Computed values

MS0 gives PbOsTaLi (F-43m, No. 216) a direction-averaged hole mass mh (harmonic mean) of 0.466 m_0.
PBEsol+D3(BJ) predicts that KCsS (P4_2/mmc, No. 131) has a direction-averaged hole mass mh (harmonic mean) of 1.625 m_0.